Simulation summary

We ran PBEsol on anatase TiO2 ((112) film at -3% biaxial strain, space group C2/c, the ideal anatase cell's axes a ≤ b) (remark: the same calculation in PBEsol on the r2SCAN+rVV10 structure missed its lab check) and found that its optical permittivity along a is 6.88, its optical permittivity along b is 6.88 and its optical permittivity along c is 6.27.